the manganese cobalt germanide Mn3Co4Ge6 (Cmm2) was studied in DFT (r2SCAN), where its magnetisation equals 0.70 T and its spin polarisation at Fermi level equals -16 %.
the Ir-Pd-Al compound IrPd5Al6 (Immm) was studied in DFT (r2SCAN), where its states at Fermi level with spin-orbit coupling equals 0.36 per eV per atom.